Computed values

vacant O site near the boundary between HfO<sub>2</sub>/SiO<sub>2</sub> and a Si<sub>0.75</sub>Ge<sub>0.25</sub>(001) layer constrained to the in-plane Si lattice constant, 0.7 Å into the amorphous SiO2 from interface 1, the upper (001) face of Si0.75Ge0.25 against SiO2, total charge 0, reaction: Si-Si + H2O → Si-OH + H-Si / r2SCAN+rVV10 (remark: one path at one site in one model; not checked against measurements) / energy of the initial state relative to the neutral site alone and H2O in the gas -0.37 eV / energy of the transition state relative to the neutral site alone and H2O in the gas 0.31 eV / energy of the final state relative to the neutral site alone and H2O in the gas -1.83 eV